Calculated properties

tetragonal Cu$_{4}$Pt$_{5}$Rh [P4/mmm] | DFT-LDA (remark: doubtful: it includes the strain energy of another functional's geometry) | ΔE$_{f}$: -0.06 eV per atom